DFT results

At the r2SCAN meta-GGA level, B1 CaS shows a lattice constant a of 5.705 Å, a density of 2.581 g/cm³ and a mean distance to the nearest neighbour of 2.852 Å. In the lab, CaS (Fm-3m) shows a = 5.686 Å (face-centred cubic) and a density of 2.59 g/cm³ (cubic, 298 K).

According to Tersoff (force field), tetragonal Ge2Si (space group I-4m2) (-1% biaxial strain in the (001) plane) has an energy relative to the unstrained cell of 2.121 meV/atom and a mean in-plane stress, positive in tension of -1.580 GPa.